First-principles data

- Cd$_{4}$ZnHgSe$_{5}$Te (Cm, monoclinic), +1.5% [001] uniaxial strain: HSE06 calculated E$_{g}$^dir 0.922 eV, E(ε) − E(0) 0.790 meV per atom, applied uniaxial stress (σ > 0 for tension) 0.652 GPa
- HfNiGe (P4/nmm): PBEsol+DMFT long-time d-shell moment in the paramagnet (maximum over sites) 0.093 Bohr magnetons, largest equal-time local magnetic moment of any d shell 0.999 Bohr magnetons, mass enhancement m*/m 1.246
- Pb$_{3}$Cd$_{2}$S$_{3}$Te$_{2}$ (R3m, rhombohedral), +3% [1$\bar{1}$00] uniaxial strain: HSE06 calculated band-gap energy 1.2 eV
- C$_{7}$H$_{5}$P (Pc, monoclinic), -0.5% [010] uniaxial strain: r²SCAN+D3(BJ) atomic volume 12 Å^3/atom